First-principles data

Task: estimate the r2SCAN result for Zn2ZrSi (space group P4/mmm).
Answer: DOS within ~0.2 eV of E_F 0.252 states/eV per atom, average Fermi velocity 8.370 10⁵ m/s, orientationally averaged unscreened plasma frequency 5.920 eV, basal-plane Drude plasma energy ħω_p 6.210 eV, c-axis Drude plasma frequency 5.292 eV and direction-averaged ρλ 14.15 10⁻¹⁶ Ω m²

Task: estimate the rev-vdW-DF2 result for CdI2-type HfSe2 ([1-100]–[11-20] shear strain: +2.4%) (remark: without LO-TO splitting).
Answer: highest-frequency Γ mode without LO–TO splitting 215 1/cm

Q: What does PET-OMat-S (machine-learned potential) give for PtLiH (space group P4/mmm)?
A: The formation enthalpy is -0.44 eV per atom.

Task: estimate the EAM (force field) result for Al6AgCuTi4 (space group C2/m) (remark: doubtful: it relaxed to a cell whose proportions differ from the given one's by over 8%).
Answer: mean atomic volume 16.9 A^3/atom